formula	symmetry	system	theory	remark	result
Co<sub>2</sub>Hf<sub>3</sub>Si<sub>4</sub>	C2/m	-	DFT (PBEsol)	-	density of states within about 0.4 eV of the Fermi energy 0.563 states/eV per atom
InSb2O4Br	P4/mmm	neutral Sb-on-In antisite, 32-atom cell	DFT (r2SCAN)	-	mean outward displacement of first-shell atoms from the defect site 0.086 Å; maximum change in position of a host atom 0.086 Å
BaAu<sub>2</sub>AlSn	Cmme	point defect Ge<sub>Sn</sub>, 1 in 6	r²SCAN+SOC	-	density of states within about 0.4 eV of the Fermi energy 0.433 states/eV per atom
MgCu<sub>2</sub>SiSe<sub>4</sub>	I-42m	(100) surface, 8.5 Å film	DFT (r2SCAN)	doubtful: the cells may differ in a second way, such as a distortion that only some of them made, so their differences needn't come from the stated change	VBM depth below vacuum 5.5 eV
Pd<sub>5</sub>Ag	P4/mmm	neutral point defect O<sub>i</sub>, 54-atom cell, Pd-rich	r²SCAN+D3(BJ)	doubtful: it includes the strain energy of another functional's geometry	defect formation enthalpy ΔH<sub>f</sub> 0.7 eV
BaMg<sub>2</sub>FeH<sub>8</sub>	P-3m1	(10-10) surface, 3.9 Å film	HISS	-	computed direct band gap 4.425 eV
Pd<sub>2</sub>AgZn<sub>6</sub>	P-62m	(10-10) surface, 19.2 Å film	vdW-DF-C09	-	density of states within about 0.2 eV of the Fermi energy 0.319 states/eV per atom
FePd<sub>6</sub>Zn<sub>5</sub>	C2/m	-	optB88-vdW	-	density of states within about 0.4 eV of the Fermi energy 0.425 states/eV per atom; spin polarisation near the Fermi level -43.88 %; maximum atom-resolved spin moment 3.149 Bohr magnetons
NiNbP<sub>2</sub>	P6<sub>3</sub>/mmc	-	hybrid DFT (HSE06)	doubtful: it includes the strain energy of another functional's geometry	formation energy -0.8 eV per atom
BaSnTi2O6	P4mm	-	DFT (PBEsol)	-	lattice parameter along the a axis 3.879 Å; unit cell dimension c 8.459 Å
Sr<sub>10</sub>Bi<sub>4</sub>O<sub>3</sub>	I4/mmm	-	DFT (r2SCAN)	-	lattice parameter along the a axis 5.056 Å; unit cell dimension c 39.39 Å
Ti<sub>2</sub>Ru	Cmcm	(001) surface, 11.0 Å film	DFT (PBEsol)	-	workfunction 4.5 eV
FePt5	P4/mmm	-	DFT-LDA	-	net magnetic moment μ 0.5 μB/atom
Sc2AsSe	R-3m	(11-20) surface, 3.8 Å film	DFT (r2SCAN)	-	density of states within about 0.2 eV of the Fermi energy 0.719 states/eV per atom
Ca<sub>3</sub>La<sub>2</sub>	R-3m	-	BEEF-vdW	doubtful: it includes the strain energy of another functional's geometry	formation energy 0.0 eV per atom
MgHf<sub>2</sub>O<sub>5</sub>	Cmcm	(001) surface, 5.2 Å film	DFT (PBEsol)	-	surface formation energy 1.9 J m⁻²